DFT results

When P-doped Si₃Ge (P-4m2) with 12.5% of the Ge sites substituted (1.5×10²¹ cm⁻³) (ordered alloy, periodic array of neutral dopants, at the undoped r2SCAN lattice, no spin-orbit coupling) is calculated with TASK on r2SCAN geometries (remark: the same calculation in HSE06 missed its lab check), the theoretical bandgap shift upon doping, measured between the host-like band edges is -0.047 eV.
We ran r²SCAN on the N_Si-Oᵢ associate in silicon-I (charge -1, C1 symmetry, local vibrational mode: the 3rd highest of 4) and found that its KE(defect N)/KE(mode) is 0.75, its kinetic energy fraction of the mode localized on a Si neighbor at 1.62 Å from the defect O is 0.11, its kinetic energy fraction of the mode localized on a Si neighbor at 1.84 Å from the defect N is 0.07, its kinetic energy fraction of the mode localized on a Si neighbor at 1.80 Å from the defect N is 0.06 and its vibration angle of the defect's N atom from a ⟨111⟩ direction is 23 deg.
We ran r²SCAN on an O atom (bonded to 2 In, 1 Ga and 2 Zn; 3.01 Å from the defect) at an O vacancy (charge 0; the missing O was bonded to 1 In, 1 Ga and 2 Zn; nearest metals In at 1.7 Å, Zn at 1.9 Å, Zn at 2.1 Å, Ga at 2.6 Å and In at 3.3 Å) in glassy InGaZnO₄ (remark: such values missed their lab check; a learned potential made the glass) and found that its ¹⁷O NMR quadrupolar coupling parameter C_Q is 1.29 MHz and its electric field gradient asymmetry parameter is 0.55.
When the point defect Cᵢ in baddeleyite (zirconia) (charge +3, spin 1/2, about C1 symmetry, nucleus: O with 4 Zr at 2.10 to 2.32 Å, 2.48 Å from the atom with the most spin) is calculated with r2SCAN on HSE06 geometries (remark: this charge is never the stable one; in a test radical the isotropic part was over 25% off the all-electron value), the isotropic hyperfine interaction with the oxygen-17 nucleus is -21.2 MHz and the anisotropic part b of the ¹⁷O hyperfine interaction (A∥ = a_iso + 2b) is -5.99 MHz.
We ran CCSD(T)//ωB97X-D3(BJ) on the gas-phase dissociative ionization e⁻ + nPrSH → CH3CH2CHSH + H⁺ + 2 e⁻ (parent molecule: 1-propanethiol) (remark: not checked against measurements) and found that its thermochemical onset at 0 K is 17.58 eV.
When the gas-phase reaction IrBr3 + H2 → IrHBr2 + HBr is calculated with ωB97M-V//PBE0-D3(BJ) (remark: not checked against measurements; a ground state's spin is unsure), the ΔH(298 K) of reaction is -9.6 kJ/mol, the reaction Gibbs energy, Δ_rG, at T = 298 K and p = 1 bar is -18 kJ/mol, the reaction Gibbs energy, Δ_rG, at T = 500 K and p = 1 bar is -23 kJ/mol and the reaction Gibbs energy, Δ_rG, at T = 700 K and p = 1 bar is -29 kJ/mol.
We ran rev-vdW-DF2 on the band of the Si-N stretch of NH2 bonded to Si (mixed with the motion of the slab's own bonds; one mode per cell) at the reacting site after the step N-H* + Hf(NEtMe)4 → N-Hf(NEtMe)3* + HNEtMe on β-Si3N4(0001) with 6.0 NH2 and 6.0 NH per nm² (1.5 nm² cell) (remark: such values missed their lab check in r2SCAN+rVV10; the product may have lower forms) and found that its ω_harm is 834 1/cm.
When an O vacancy near the interface of amorphous HfO2 on amorphous InGaZnO4 (0.9 Å into the amorphous InGaZnO4 from interface 2, at a site bonded to 2 Ga + 1 Hf) is calculated with TASK (remark: one site in one model; one charge is only metastable; the glass itself may hold the carrier; a nearby site is lower; a lower state of another sort isn't counted; a lower structure may be missing; the same calculation in HSE06 missed its lab check), the Fermi level above the amorphous InGaZnO₄ VBM at which charge states +2 and 0 have equal formation energy is 2.97 eV.